Calculated properties

AlCu (Pm-3m), +2.4% biaxial strain in the (001) plane
functional: PET-OMat-S (machine-learned potential)
lowest optical phonon frequency at Γ (imaginary shown as negative): 240.5 cm-1